First-principles data

| crystal | space group | system | theory | remark | ΔE$_{sub}$ [eV] |
|---|---|---|---|---|---|
| B6As5Sb | Pm | Si substituting for B (site 6 of 6), 1 in 24 | PET-MAD-S 1.6 (machine-learned potential) | - | 0.51 |
| WMoSe$_2$Te$_2$ | P$\bar{3}$m1 | Sb$_{\mathrm{W}}$ center, on 1 of 6 sublattice sites | MACE-MPA-0 (machine-learned potential) | doubtful: it includes the strain energy of another functional's geometry | 2.77 |
| Y$_4$P$_3$Se | I4/mmm | Bi$_{\mathrm{Y}}$ center (next to 5 P and 1 Se), on 1 of 16 sublattice sites | r²SCAN-L | doubtful: it includes the strain energy of another functional's geometry | 4.46 |
| MgCu4In | F-43m | Al substituting for In, 1 in 4 | r²SCAN | - | -0.06 |
| Mg2La3In | C2/m | Ge substituting for In, 1 in 4 | GGA-PBEsol | - | -0.54 |
| ScInS2 | P63/mmc | Sb substituting for S, 1 in 16 | HSE | doubtful: the cells may differ in a second way, such as a distortion that only some of them made, so their differences needn't come from the stated change | 2.85 |
| Ga$_3$Al$_4$P$_2$As$_5$ | R3m | Se$_{\mathrm{As}}$ center (site 1 of 5), on 1 of 15 sublattice sites | r²SCAN | - | 0.78 |
| HfRhGe | P31m | Ga$_{\mathrm{Ge}}$ center (next to 3 Hf and 6 Rh), on 1 of 9 sublattice sites | HSE | - | 0.10 |
| Sc$_4$SeS$_3$ | Cmmm | Cl$_{\mathrm{S}}$ center (site 1 of 2), on 1 of 12 sublattice sites | HSE | - | 2.36 |
| CoPtNiAl$_3$ | P4/mmm | Au$_{\mathrm{Pt}}$ center, on 1 of 8 sublattice sites | r²SCAN+rVV10 | - | 1.47 |
| Ba$_2$Ag$_4$Ga$_3$Al | C222 | Cu$_{\mathrm{Ag}}$ center (site 1 of 3), on 1 of 12 sublattice sites | rev-vdW-DF2 | doubtful: it includes the strain energy of another functional's geometry | 0.11 |
| α-zinc orthovanadate | - | Ir$_{\mathrm{V}}$ center, on 1 of 4 sublattice sites | r²SCAN | - | 8.81 |
| In$_2$GaPAs$_2$ | Pm | Ge$_{\mathrm{As}}$ center (site 4 of 4), on 1 of 8 sublattice sites | LDA | doubtful: it includes the strain energy of another functional's geometry | 1.09 |
| Ti$_5$NbC$_3$N$_3$ | P3m1 | F$_{\mathrm{N}}$ center (site 3 of 3), on 1 of 12 sublattice sites | r²SCAN | doubtful | -0.88 |
| thallium oxychloride | - | I$_{\mathrm{Cl}}$ center in a sheet, on 1 of 8 sublattice sites | MACE-MPA-0 (machine-learned potential) | - | 0.50 |
| MgGeP2 | I-42d | Mn substituting for Ge, 1 in 8 | TM | doubtful: it includes the strain energy of another functional's geometry | 1.26 |
| tetragonal Pt$_3$Al | P4/mbm | Sc$_{\mathrm{Pt}}$ center (site 3 of 3), on 1 of 24 sublattice sites | GGA-PBEsol | doubtful: a label or description may not fit the structure that was computed | -2.04 |
| ZrIBr$_2$ | Cmcm | S$_{\mathrm{Br}}$ center, on 1 of 16 sublattice sites | HSE06+D3(BJ) | - | -0.12 |
| TaMo$_2$ | I4/mmm | Fe$_{\mathrm{Mo}}$ center, on 1 of 18 sublattice sites | HSE | - | 1.34 |
| Hf4NiSn | P4/mcc | Ge substituting for Sn, 1 in 4 | HSE | - | -1.03 |
| InAl$_2$N$_2$P | Cm | As$_{\mathrm{N}}$ center (site 3 of 4), on 1 of 12 sublattice sites | r²SCAN | - | 1.55 |
| IrRh$_2$Pt | P4/mmm | Au$_{\mathrm{Rh}}$ center, on 1 of 16 sublattice sites | r²SCAN+rVV10 | - | 0.98 |
| YPdZnGe$_2$ | I$\bar{4}$m2 | Sb$_{\mathrm{Ge}}$ center, on 1 of 10 sublattice sites | r²SCAN | doubtful | 0.58 |
| NaPb$_2$O$_6$I | P2$_1$/c | F$_{\mathrm{O}}$ center (site 3 of 3), on 1 of 24 sublattice sites | GGA-PBEsol | - | -0.66 |
| manganese antimony telluride | P$\bar{1}$ | Cu$_{\mathrm{Mn}}$ center (site 2 of 2), on 1 of 4 sublattice sites | GGA-PBEsol | not the ground state | 0.02 |
| monoclinic yttria | C2/m | Ba$_{\mathrm{Y}}$ center (site 2 of 3), on 1 of 12 sublattice sites | HSE | - | 5.74 |
| In7GaSe6S2 | P3m1 | Cd substituting for In (site 2 of 7), 1 in 21 | r²SCAN+rVV10 | - | 0.96 |
| palmierite-type strontium orthovanadate | - | Mo$_{\mathrm{V}}$ center, on 1 of 4 sublattice sites | GGA-PBEsol | - | 3.12 |
| WRh$_3$ | P6$_3$/mmc | Sn$_{\mathrm{W}}$ center, on 1 of 6 sublattice sites | LDA | doubtful: it includes the strain energy of another functional's geometry | 0.04 |
| ScRu$_2$RhGa$_4$ | R$\bar{3}$m | Ge$_{\mathrm{Ga}}$ center (next to 6 Ga, 3 Rh, 4 Ru and 1 Sc), on 1 of 16 sublattice sites | WC | doubtful: it includes the strain energy of another functional's geometry | 0.34 |
| Ba$_2$AuZn$_3$ | Fmmm | Cd$_{\mathrm{Au}}$ center, on 1 of 4 sublattice sites | GGA-PBEsol | - | 0.89 |
| TaNb4Se2S2 | C2/m | Br substituting for S, 1 in 6 | GGA-PBEsol | - | 2.12 |